Ba4Hf3O10 (space group I4/mmm) by GGA-PBE => cell volume per atom 15.8 Å^3/atom
NdYOs3Si3 (space group P4/nmm), no spin by r²SCAN => mass density 10.16 g/cm^3, total DOS at the Fermi energy 0.611 per eV per atom
CsCrF3 (space group C2/c, No. 15) by r²SCAN+U => site magnetic moment (max.) 3.04 Bohr magnetons, magnetisation μ_0M 0.00 T, FM stabilisation energy against the most favourable competing order -31 meV per magnetic atom
Re2Se3S (space group P-1) by r²SCAN+rVV10 => magnetic moment 0.00 μB/atom
cubic Laves phase LaAl2 by GGA-PBE => cell volume per atom 22.6 Å^3/atom
CoO(OH)·H2O (space group P1, No. 1) by r²SCAN+rVV10 => cell volume per atom 6.9 Å^3/atom
ThZnSnO (space group P4/nmm, No. 129) by r²SCAN => E_form -1.73 eV/atom
Cs2Zn3S4 (space group C222, No. 21) by G0W0 from r²SCAN => minimum direct gap from r²SCAN-based G₀W₀ 4.25 eV, ΔE_g (direct minus fundamental, G0W0 from r²SCAN) 0.00 eV
Mg2CoH5 (space group P4/nmm, No. 129) by GGA-PBE => calculated minimum direct band gap 1.25 eV
Tl2NiVCl6 (space group Fm-3m, No. 225) by HSE => calculated minimum direct band gap 3.32 eV
SnO (space group Cmce, No. 64) by r²SCAN+rVV10 => mass density 6.33 g/cm^3, energy relative to competing phases 191 meV atom⁻¹, atomization energy per atom 4.43 eV/atom [expt.: SnO (P4/nmm): density = 6.45 g/cm³ (given as specific gravity), cohesive energy = 837.1 kJ/mol (standard enthalpy of atomisation at 298 K)]
CsMnF4 (space group Pmma) by r²SCAN+U => site magnetic moment (max.) 3.26 Bohr magnetons, magnetisation μ_0M 0.00 T, FM stabilisation energy against the most favourable competing order -8 meV per magnetic atom [expt.: CsMnF4 (phase not stated): ordered moment = 4.04 μB (powder, for Mn, neutron diffraction)]
Li3Bi (space group Pm-3n, No. 223) by r²SCAN => mass density 4.96 g/cm^3, energy relative to competing phases 32 meV atom⁻¹, atomization energy per atom 2.35 eV/atom [expt.: Li3Bi (cubic, Fm-3m): density = 5.03 g/cm³ (X-ray)]
EuAg2Si2 (space group I4/mmm) by r²SCAN => magnetic moment 0.00 μB/atom
RbClO4 (space group P-3m1, No. 164) by DD-r²SCANH with spin-orbit coupling => DD-r²SCANH direct–fundamental gap difference E_g,dir − E_g 0.04 eV
delafossite CuAlO2 (space group R-3m, No. 166) by derived from r²SCAN and from AFQMC on cohesion (with the RPA's size correction) => volumetric cohesive energy from auxiliary-field quantum Monte Carlo 0.558 eV/Å³
Ba(N3)Cl (space group P2_1/m, No. 11) by r²SCAN+rVV10 => rigidity modulus 20 GPa, elastic modulus (E) 53 GPa
Pb2Cl3F (space group Fdd2, No. 43) by HSE => E_form -1.47 eV/atom
CaPd3Si2 (space group P6/mmm, No. 191) by r²SCAN => mass density 6.76 g/cm^3, atomization energy per atom 4.70 eV/atom, total DOS at the Fermi energy 0.451 per eV per atom
CsAcCl4 (space group P4/mmm) by GGA-PBE => E_form -2.37 eV/atom
NiTiN (space group P4/nmm, No. 129) by r²SCAN => mass density 6.60 g/cm^3, energy relative to competing phases 122 meV atom⁻¹, atomization energy per atom 5.88 eV/atom, total DOS at the Fermi energy 0.60 per eV per atom
MnGeP2 chalcopyrite by r²SCAN => magnetic moment 0.00 μB/atom
Ca2Ge (space group Pnma, No. 62) by r²SCAN+rVV10 => E_form -0.73 eV/atom
KFeAs (space group P4/nmm, No. 129) by r²SCAN => mass density 4.08 g/cm^3, energy relative to competing phases 17 meV atom⁻¹, atomization energy per atom 3.17 eV/atom
SCl2 (space group P2_1, No. 4) by HSE => calculated electronic band gap 2.93 eV
Cs2BaP2O7 (space group C2, No. 5) by r²SCAN => magnetic moment 0.00 μB/atom
orthorhombic perovskite EuHfO3 by r²SCAN+U, with Eu²⁺ and U = 5 eV => position of the lowest unoccupied 4f level (r2SCAN+U) 13.1 eV, top of the occupied 4f states (r2SCAN+U) 2.3 eV
KClO4 (space group I4_1/a, No. 88) by PBE0 => E_form -0.62 eV/atom [expt.: KClO4 (Pnma): formation enthalpy = -103.8 kcal/mol, or -0.7502 eV/atom (298 K)]
AgCuBr4 (space group C2/c, No. 15) by HSE => calculated electronic band gap 0.00 eV
ordered Cs0.5Na0.5H (space group P6_3/mmc, No. 194) by r²SCAN+rVV10 => cell volume per atom 21.3 Å^3/atom
SnAs2S (space group Pmn2_1, No. 31) by r²SCAN+rVV10 => magnetic moment 0.00 μB/atom
Heusler LiNi2Ge (space group Fm-3m) by the RPA on formation and cohesion (on PBEsol's orbitals) => RPA formation energy -0.35 eV/atom